DFT results

Within r²SCAN, tetragonal LaScSi (I4/mmm) is found to have a L* value of 75, a CIELAB a* (+ red, − green) of -2, a CIE 1976 b* coordinate of 5 and a colour coordinate C* (CIELAB) of 5. Within r²SCAN, Y2NiRh2Si3 (Amm2) is found to have a L* value of 76, a CIELAB a* (+ red, − green) of 2, a CIE 1976 b* coordinate of 8 and a colour coordinate C* (CIELAB) of 9. Within r²SCAN, monoclinic Sr3Ca2Rh2 (C2/m) is found to have a L* value of 76, a CIELAB a* (+ red, − green) of 4, a CIE 1976 b* coordinate of 2 and a colour coordinate C* (CIELAB) of 4. Within r²SCAN, orthorhombic RuIr5 (Cmmm) is found to have a L* value of 89, a CIELAB a* (+ red, − green) of 1, a CIE 1976 b* coordinate of 0.00 and a colour coordinate C* (CIELAB) of 1. HfGaAl (Cmmm) was studied in r²SCAN, where its L* value equals 78, its CIELAB a* (+ red, − green) equals -1, its CIE 1976 b* coordinate equals 0.00 and its colour coordinate C* (CIELAB) equals 1. Within r²SCAN, tetragonal V2Ni9Zn (P4/mmm) is found to have a L* value of 87, a CIELAB a* (+ red, − green) of -1, a CIE 1976 b* coordinate of 0.00 and a colour coordinate C* (CIELAB) of 1. monoclinic Sr3Cu2Au4 (C2/m) was studied in r²SCAN, where its L* value equals 74, its CIELAB a* (+ red, − green) equals 3, its CIE 1976 b* coordinate equals 3 and its colour coordinate C* (CIELAB) equals 4. PdZn2Al6 (Immm) was studied in r²SCAN, where its L* value equals 78, its CIELAB a* (+ red, − green) equals -4, its CIE 1976 b* coordinate equals -14 and its colour coordinate C* (CIELAB) equals 15. Within r²SCAN, Ca2Cu3ZnSi4 (P-4m2) is found to have a L* value of 73, a CIELAB a* (+ red, − green) of -2, a CIE 1976 b* coordinate of 3 and a colour coordinate C* (CIELAB) of 4. Within r²SCAN, tetragonal Rh3InAl2 (P4/mmm) is found to have a L* value of 76, a CIELAB a* (+ red, − green) of 0.00, a CIE 1976 b* coordinate of 3 and a colour coordinate C* (CIELAB) of 3. Sc3CSb (Pm-3m) was studied in r²SCAN, where its L* value equals 65, its CIELAB a* (+ red, − green) equals 1, its CIE 1976 b* coordinate equals 5 and its colour coordinate C* (CIELAB) equals 5. Within r²SCAN, ScHf2Al9 (P4/mmm) is found to have a L* value of 76, a CIELAB a* (+ red, − green) of -4, a CIE 1976 b* coordinate of -3 and a colour coordinate C* (CIELAB) of 5. Within r²SCAN, rhombohedral BaPd6Al12 (R-3m) is found to have a L* value of 81, a CIELAB a* (+ red, − green) of 0.00, a CIE 1976 b* coordinate of -1 and a colour coordinate C* (CIELAB) of 1. monoclinic AgSe4 (P2_1/c) was studied in r²SCAN+rVV10, where its L* value equals 79, its CIELAB a* (+ red, − green) equals -2, its CIE 1976 b* coordinate equals 13 and its colour coordinate C* (CIELAB) equals 13. Mg3Ag2Al7 (R-3m) was studied in r²SCAN, where its L* value equals 91, its CIELAB a* (+ red, − green) equals -1, its CIE 1976 b* coordinate equals -1 and its colour coordinate C* (CIELAB) equals 1. Within r²SCAN+rVV10, Y3ZnTe2 (Immm) is found to have a L* value of 66, a CIELAB a* (+ red, − green) of 1, a CIE 1976 b* coordinate of 6 and a colour coordinate C* (CIELAB) of 6.